{"compound": "Sr2Pt", "space_group": "Pnma", "method": "r²SCAN", "total magnetic moment per atom [μ_B/atom]": 0.00}
{"compound": "Ge: germanium with 2 C added and 3 Ge removed, structure eacf4d", "method": "r²SCAN", "relative energy (starting structure = 0) [eV]": -0.21}